We ran PET-OMat-S (machine-learned potential) on Br3 Cs1 Cu1 (I4/mmm, No. 139) and found that its formation energy from the elements is -1.1 eV/atom.

We ran MACE-MPA-0 (machine-learned potential) on N3 Y4 (R-3m, No. 166) and found that its formation energy from the elements is -1.5 eV/atom.

We ran r2SCAN meta-GGA on RbScS2 (R-3m) and found that its formation energy from the elements is -2.0 eV/atom.

When In1 La1 Se2 Te1 Zn1 (Pm, No. 6) is calculated with r2SCAN meta-GGA, the formation energy from the elements is -1.2 eV/atom.

When Ge1 Mg2 O4 (Imma, No. 74) is calculated with r2SCAN meta-GGA, the formation energy from the elements is -2.5 eV/atom.

When Co2 Fe3 Ni1 (P3m1, No. 156) is calculated with DFT (PBEsol) (remark: not the ground state), the formation energy from the elements is 0.1 eV/atom.

We ran WC on Cu1 In1 S1 Te1 (Cc, No. 9) (remark: doubtful: it includes the strain energy of another functional's geometry) and found that its formation energy from the elements is -0.3 eV/atom.

We ran DFT (PBEsol) on Co1 Fe6 (I4/mmm, No. 139) and found that its formation energy from the elements is 0.0 eV/atom.

When TiPt2Al (P4/mmm) is calculated with PET-OMat-S (machine-learned potential), the formation energy from the elements is -1.0 eV/atom.

When C16N8H48Br3Cl (P1, No. 1) is calculated with DFT (PBEsol), the formation energy from the elements is -0.3 eV/atom.

We ran SCAN+rVV10 on Ni2 Pd1 Sc3 (P4/mmm, No. 123) (remark: doubtful: it includes the strain energy of another functional's geometry) and found that its formation energy from the elements is -0.7 eV/atom.

We ran r²SCAN+D3(BJ)+SOC on ordered Cd0.4Hg0.6S0.4Te0.6 (R3m, No. 160) (remark: doubtful: it includes the strain energy of another functional's geometry) and found that its formation energy from the elements is -0.4 eV/atom.

When C1 N4 Ti5 (I4/mmm, No. 139) is calculated with TM (remark: doubtful: it includes the strain energy of another functional's geometry), the formation energy from the elements is -1.7 eV/atom.

We ran HSE06 hybrid DFT on Ag1 Bi1 Sn1 (I4mm, No. 107) (remark: doubtful: it includes the strain energy of another functional's geometry) and found that its formation energy from the elements is 0.1 eV/atom.

When Au1 In2 Ni1 Pd1 (P3m1, No. 156) is calculated with SCAN+rVV10 (remark: doubtful: it includes the strain energy of another functional's geometry), the formation energy from the elements is -0.3 eV/atom.

When Ag3 Pd3 Pt2 (Amm2, No. 38) is calculated with PET-OMAD-S (machine-learned potential), the formation energy from the elements is 0.0 eV/atom.

When Na2HOBr (P21/m) is calculated with DFT-LDA (remark: doubtful: it includes the strain energy of another functional's geometry), the formation energy from the elements is -1.7 eV/atom.

We ran DFT (PBEsol) on Al11 Ti5 (Pmm2, No. 25) and found that its formation energy from the elements is -0.2 eV/atom.

When Fe2 Pb3 Sn1 (Fmm2, No. 42) is calculated with r2SCAN meta-GGA, the formation energy from the elements is 0.3 eV/atom.

When Al1 B3 N2 P2 (Cm, No. 8) is calculated with SevenNet-0+D3(BJ) (machine-learned potential), the formation energy from the elements is -0.3 eV/atom.

We ran DFT-LDA on Sr2Pt2Pd2P3 (I-4m2) (remark: doubtful: it includes the strain energy of another functional's geometry) and found that its formation energy from the elements is -1.0 eV/atom.

When Br6 Ge2 Pb1 (C2/m, No. 12) is calculated with r²SCAN+rVV10, the formation energy from the elements is -0.9 eV/atom.

We ran DFT (PBEsol) on C4 Ta2 W1 Zr1 (R3m, No. 160) and found that its formation energy from the elements is -0.6 eV/atom.

We ran TM on angelellite (Fe4As2O11) (remark: not the ground state; doubtful: it includes the strain energy of another functional's geometry) and found that its formation energy from the elements is -1.2 eV/atom.

When Cu2 Te3 Zr1 (C2/m, No. 12) is calculated with r²SCAN-L (remark: doubtful: it includes the strain energy of another functional's geometry), the formation energy from the elements is -0.6 eV/atom.

We ran r²SCAN-L on CaPd2Sn (Pmmn) (remark: doubtful: it includes the strain energy of another functional's geometry) and found that its formation energy from the elements is -0.7 eV/atom.

When ordered Zn0.2Cd0.8Se (I-4, No. 82) is calculated with PBEsol+D3 (remark: doubtful: it includes the strain energy of another functional's geometry), the formation energy from the elements is -0.5 eV/atom.

We ran r2SCAN meta-GGA on In3 Pd1 Rh2 Zr3 (P-62m, No. 189) and found that its formation energy from the elements is -0.7 eV/atom.

When Ga3 Ge2 Ir1 Sc1 Y2 (Amm2, No. 38) is calculated with r2SCAN meta-GGA, the formation energy from the elements is -0.9 eV/atom.

When Be1 P2 (P2_1/c, No. 14) is calculated with r2SCAN meta-GGA, the formation energy from the elements is -0.4 eV/atom.

We ran r2SCAN meta-GGA on YCu2O4 (I41/a) and found that its formation energy from the elements is -1.9 eV/atom.

We ran DFT-LDA on Hf8Sn (I4/mmm) (remark: doubtful: it includes the strain energy of another functional's geometry) and found that its formation energy from the elements is -0.1 eV/atom.